Computed values

Crystal, Symmetry, Method, Mean Bader basin volume V_Bader of Na [Å3], Mean Bader basin volume V_Bader of Y [Å3], Mean Bader basin volume V_Bader of F [Å3]
tetragonal NaYF4, "P4/mmm, tetragonal", r2SCAN, 8.0, 11.9, 14.5